Calculated properties

formula & space group & case & theory & remark & E$_{vac}$ − E$_F$ [eV] & experiment \\
\hline
LaNi2B2C & I4/mmm & (100) surface, 5.6 Å film & DFT (PBEsol) & - & 3.86 & - \\
ZrSi & - & slab cut parallel to the (010) plane, approx. thickness 10 Å, Pt instead of the outermost Zr & HSE06 hybrid DFT & doubtful: this k-mesh is coarse for a metal & 5.13 & - \\
PtNiSi$_2$ & Pmn2$_1$ & (100) face, 3.5 Å slab & RPBE & - & 4.48 & - \\
eta-AuSn$_4$ & Ccce & (001) face, 6.5 Å slab & DFT (PBEsol) & - & 4.06 & - \\
MnP-type NiGe & - & (010) face, 6.9 Å slab & DFT (PBE) & - & 4.58 & - \\
Cu$_2$ZrP$_2$ & P$\bar{3}$m1 & (0001) face, 12.2 Å slab & DFT (PBEsol) & - & 4.65 & - \\
InAuCuSb & P3m1 & (11$\bar{2}$0) face, 6.5 Å slab & DFT (PBE) & - & 4.56 & - \\
ordered SnS$_{0.5}$Se$_{0.5}$ & R$\bar{3}$m & (11$\bar{2}$0) face, 6.2 Å slab & DFT (PBEsol) & - & 4.17 & - \\
YCu & Pm$\bar{3}$m & (110) face, 7.3 Å slab & DFT (PBE) & - & 3.23 & - \\
ZrNb3C4 & R-3m & (11-20) surface, 8.0 Å film & DFT (PBE) & - & 3.59 & - \\
hexagonal close-packed Ru & - & (10$\bar{1}$0) face, 14.0 Å slab & r2SCAN meta-GGA & - & 4.78 & work function 4.6 eV (single crystal, (10-10) face, recommended from several methods) \\
AgCuAl$_3$ & P3m1 & (11$\bar{2}$0) face, 6.3 Å slab & DFT-LDA & - & 4.67 & - \\
Ni$_2$Ag$_3$ & C2/m & (100) face, 7.6 Å slab & DFT (PBEsol) & - & 4.63 & - \\
ZrNb$_2$CN$_2$ & I4/mmm & (001) face, 13.3 Å slab & DFT (PBE) & - & 2.84 & - \\
D022 TiAl$_3$ & - & (100) face, 3.8 Å slab & DFT (PBEsol) & - & 4.30 & - \\
AuAg & P$\bar{6}$m2 & (11$\bar{2}$0) face, 10.2 Å slab & DFT (PBEsol) & - & 4.42 & - \\
LaPdGa$_3$ & I$\bar{4}$m2 & (100) face, 8.5 Å slab & DFT (PBE) & - & 3.44 & - \\
LaCuAl$_3$ & - & slab cut parallel to the (100) plane, approx. thickness 8 Å, Co instead of the outermost Cu & optB86b-vdW & - & 4.02 & - \\
ScVC$_2$ & R$\bar{3}$m & (11$\bar{2}$0) face, 9.2 Å slab & RPBE & - & 3.32 & - \\
Rh$_3$Al & P6$_3$/mmc & (0001) face, 8.6 Å slab & r2SCAN meta-GGA & - & 4.74 & - \\
1T-TiSe$_2$ & P$\bar{3}$m1 & atomically thin sheet, layer count 3 & DFT-LDA & - & 5.63 & - \\
Ta$_2$NbC$_3$ & P$\bar{3}$m1 & (10$\bar{1}$0) face, 5.5 Å slab & optB88-vdW & - & 4.16 & - \\
Ti$_3$GeS$_4$Se$_4$ & - & atomically thin sheet & DFT (PBEsol) & doubtful & 5.59 & - \\
TiS$_2$ & P$\bar{3}$m1 & atomically thin sheet, layer count 3 & DFT-LDA & - & 5.97 & - \\